{"formula": "the gas-phase ligand exchange SnH2(CH3)2 + AlH3 → SnH3(CH3) + AlH2(CH3)", "xc": "ωB97X-D3(BJ)", "new Sn–H bond length in the first product [angstrom]": 1.71, "Mayer bond index for the Sn-H bond formed in the first product": 0.95, "partial atomic charge (Hirshfeld) on Sn in product 1 [e]": 0.39, "interatomic distance R(Al-C) of the newly created bond in the second product [angstrom]": 1.95, "Mayer bond order (MBO) of the newly formed Al–C bond in the second product": 1.07, "Hirshfeld charge of the aluminum atom in the second product [e]": 0.52}